Simulation summary

## methylated a-SiO2 (SiOCH model) with 2.8 Si-CH3 and 1.4 OH per nm², reaction O-H* + Si2H6 → O-SiH3* + SiH4, slab cell with a surface area of 1.45 nm²
r2SCAN+rVV10 results
remark: one patch of a glass that a learned potential made; the slab may have a lower form
Bader charge on the reacting O atom in the transition state: -1.56 e
Bader charge on the reacting H atom in the transition state: 0.50 e